Computed values

When an O atom (in C9H21O3Ti; bonded to C and Ti, and to Zn of the surface) of the adsorbed product of the step O-H* + Ti(OiPr)4 → O-Ti(OiPr)3* + iPrOH on hydroxylated wurtzite ZnO(0001), with 5.6 bridging OH per nm² (coverage 0.92 per nm²) is calculated with HSE06 ΔSCF on r2SCAN+rVV10 geometries (remark: its lab check passed, but had no case like this; the slab has an unscreened polarization field; the slab's own field lowers the top's lines by roughly 0.2 eV against the substrate's; the product may have lower forms), the EB(O 1s) (adsorbate-free surface E_vac = 0, calibrated to one experimental line) is 534.09 eV and the ΔBE(O 1s) vs. the substrate peak is 0.98 eV.

We ran CCSD(T)//ωB97X-D3(BJ) on gaseous AuO (name: gold monoxide) and found that its adiabatic electron affinity (EA_a) is 2.46 eV.

When an ordered monolayer of the phosphonic acid C18H39O3P (R-PO(OH)2 → RPO3H* + ½ H2, R = octadecyl) on clean Co(0001) (grafting density 3.81 molecules/nm², 1 per simulation cell) is calculated with optB88-vdW on rev-vdW-DF2 geometries (remark: this kind of calculation missed its lab check; such changes were mostly too negative; noisy by about 0.05 eV), the coating-induced work function change is -1.45 eV.

We ran HSE06 ΔSCF on r2SCAN+rVV10 geometries on a Zr atom (in C11H24N3Zr; bonded to 3 N and 2 C, and to 2 O of the surface) of reacted ZrCp(NMe2)3 (turned into C11H24N3Zr (with H from the slab, on Hf and O)) on hydroxylated monoclinic HfO2(001), with 7.6 bridging OH per nm² (coverage 0.95 per nm²) (remark: its lab check passed, but had no case like this; its calibration, in a metal, may not carry over; other products may be lower; less sure for a transition metal in a compound) and found that its EB(Zr 3d5/2) (adsorbate-free surface E_vac = 0, calibrated to one experimental line) is 186.04 eV.

We ran harmonic transition-state theory on rev-vdW-DF2 on the splitting of surface-bound H₂O into surface-bound OH and H on the molybdenum (321) surface already carrying 2.4 cyclopentadienyl ligands per square nanometer (lateral cell area: 1.67 nm²) (remark: this method missed its lab check on clean surfaces' barriers; the layer has a lower arrangement that the search missed; any barrier to entering the layer is left out) and found that its log₁₀ of the reaction probability per gas-surface collision at 300 °C, without blocking by the layer is -0.1.

We ran HSE06 ΔSCF on r2SCAN geometries on a Ga atom (neighbours O at 1.85, 1.95, 1.97 and 2.22 Å; H at 1.57 Å; nearest metal Ga at 3.10 Å; 1.57 Å from the defect) at interstitial H (charge -1; as H on metal; nearest metals Ga at 1.6 Å, Zn at 2.4 Å, Ga at 2.8 Å, Zn at 2.9 Å and Ga at 3.0 Å) in amorphous oxide with a metal composition of In:Ga:Zn = 1:4:1 (remark: not checked against measurements; a learned potential made the glass; usually not the lowest form at this charge; without the cell's charged background, about 0.2 eV higher per unit of positive charge) and found that its XPS chemical shift ΔEb of the Ga 2p level relative to its mean in the defect-free film is -0.33 eV.

We ran LAK on r2SCAN geometries on an In atom (bonded to 6 O; 3.85 Å from the defect) at an O vacancy with one H 4.6 Å away (charge +1; as H on metal; the missing O was bonded to 1 In and 3 Zn; the metals nearest to the vacant site are Zn at 1.9 Å, Zn at 2.3 Å, In at 2.6 Å, Zn at 2.9 Å and Ga at 3.2 Å) in amorphous InGaZnO4 (cooled at 270 K/ps) (remark: such values missed their lab check, which had only other elements; a learned potential made the glass; includes a lasting rearrangement of the glass) and found that its ¹¹⁵In quadrupolar coupling constant C_Q is 249 MHz.

We ran r2SCAN+rVV10 on the etch step (*Si)(*SiH)2SiF + F(g) → (*SiH)2SiF2 + *Si• (F• breaking the Si-Si back bond) on Si(110) surface with each topmost Si atom bonded to one H atom (1.25 nm² slab model) (remark: its k-points omit Γ, so the gap may be too wide) and found that its position of the slab's highest filled level prior to reaction, with the vacuum level set to zero is -5.45 eV and its vacuum-aligned LUMO level of the starting slab is -3.37 eV.